Simulation summary

compound  space group  system  theory  remark  result
CoPt6Sn  P4/mmm  +2% biaxial strain in the (001) plane  AM05  -  density of states within about 0.2 eV of the Fermi level 1.192 states/eV per atom; spin polarisation near the Fermi level -43.78 %; largest spin moment on one atom 2.246 μB; energy relative to the unstrained cell 8.757 meV/atom; mean in-plane stress, positive in tension 4.572 GPa
LaZn4Ga2  Cmmm  at 5 GPa  MS1  -  density of states within about 0.2 eV of the Fermi level 0.288 states/eV per atom
CdMgO2  I-42d  -  DFT (PBEsol)  -  volume 13.9 Å³/atom
LT-TiPtGe  -  [110] axis strained by +1.5%, remaining dimensions unchanged  rSCAN  -  hole mass (harmonic mean over directions) 0.673 m_e; energy relative to the unstrained cell 2.837 meV/atom; uniaxial stress, positive in tension 3.910 GPa
Co₂WSi₃  P4̄m2, No. 115  +1.6% biaxial (001) strain at constant perpendicular cell length  DFT (PBEsol)  -  energy relative to the unstrained cell 9.980 meV/atom; mean in-plane stress, positive in tension 7.329 GPa
ScTi2B6  P6/mmm  on the lattice of ScV2B6  SevenNet-l3i5 (machine-learned potential)  -  elastic constant C44 220.9 GPa; Poisson's ratio (Hill average) 0.207; longitudinal speed of sound in a polycrystal 11.02 km/s; transverse speed of sound in a polycrystal 6.692 km/s; elastic Debye temperature 1081 K
Zr₃MoSe₆  R3̄, No. 148  -  PET-OMat-S (machine-learned potential)  -  shear modulus (Hill average) 42.45 GPa; Young's modulus (Hill average) 106.3 GPa; elastic constant C11 115.8 GPa; elastic constant C12 36.72 GPa; elastic constant C13 58.29 GPa; elastic constant C33 108.5 GPa
Sb₂RuTiO₆  C2/m, No. 12  -  MACE-MPA-0 (machine-learned potential)  -  bulk modulus 115 GPa
CrFe₃  Pm3̄n, No. 223  -  DFT (PBEsol)  doubtful  energy of formation 0.04 eV/atom
Na₃Al₃Ga₂N₆  P6̄, No. 174  -  DFT-LDA  -  calculated band gap 0.00 eV
PbGeSeO₆  P312, No. 149  at the lattice parameters of PbGeTeO₆  MACE-MPA-0 (machine-learned potential)  -  elastic constant C44 30.84 GPa; Poisson's ratio (Hill average) 0.259; longitudinal speed of sound in a polycrystal 4.662 km/s; transverse speed of sound in a polycrystal 2.660 km/s; elastic Debye temperature 362.6 K
HfZrSe₆  Pm, No. 6  at the lattice parameters of HfZrS₆  rev-vdW-DF2  -  reflectance at 589 nm 34.80 %; refractive index at 589 nm 2.245; extinction coefficient at 589 nm 1.801; refractive index at 193 nm 1.632; extinction coefficient at 193 nm 2.259
Ta₃Ag  Pm3̄n, No. 223  -  PET-MAD-S 1.6 (machine-learned potential)  -  energy of formation 0.25 eV/atom
YSc₂As₃  I4/mmm, No. 139  -  PET-OMAD-S (machine-learned potential)  without LO-TO splitting  top optical phonon 233 cm-1
Mn₂Co₃NiAu₂N  Fmm2, No. 42  -2.25% biaxial (001) strain at constant perpendicular cell length  HSEsol  -  largest spin moment on one atom 3.550 μB
V5CoGe2  P-4m2  on the lattice of V5CoSi2  r2SCAN meta-GGA  -  density of states within about 0.2 eV of the Fermi level 0.716 states/eV per atom